DFT results

| formula | space group | case | method | remark | result |
|---|---|---|---|---|---|
| ordered GaTe<sub>0.5</sub>Se<sub>0.125</sub>S<sub>0.375</sub> | P3m1 | - | PBE+D3(BJ) | doubtful: the cell and its end members may not have kept one structure | energy of mixing from Ga2TeSe and Ga2TeS in the P-6m2 structure 1.367 meV/atom |
| ordered Cd<sub>0.4</sub>Zn<sub>0.6</sub>S<sub>0.6</sub>Te<sub>0.4</sub> | R3m | neutral S-site vacancy (site 2 of 3), supercell size: 30 atoms, reference: pure elements | r2SCAN+D3(BJ)-ATM | doubtful: it includes the strain energy of another functional's geometry | formation energy 3.60 eV |
| BaPbRuSnO6 | I-4 | - | r2SCAN+rVV10 | - | density of states within about 0.4 eV of the Fermi level 0.221 states/eV per atom; spin polarisation near the Fermi level -85.93 %; largest spin moment on one atom 1.472 μB |
| ordered Li<sub>2</sub>Ge<sub>0.5</sub>Si<sub>0.5</sub>S<sub>3</sub> | Cm | - | MACE-MPA-0 (machine-learned potential) | - | bulk modulus 33 GPa |
| Cd3Te2Se | Cm | - | SevenNet-l3i5 (machine-learned potential) | - | volume 34.3 Å³/atom |
| Ga<sub>2</sub>AlAs<sub>2</sub>Sb | P3m1 | (11-20) surface plane, thickness t = 10.3 Å | DFT (r2SCAN) | - | ionization potential 5.09 eV |
| Hf2ZrC3 | Immm | (001) surface, 4.9 Å film | PET-OMat-S (machine-learned potential) | - | surface energy 3.51 J/m2 |
| Ag<sub>2</sub>CuSn intermetallic | Pmm2 | - | DFT (LDA) | doubtful: it includes the strain energy of another functional's geometry | formation energy 0.08 eV/atom |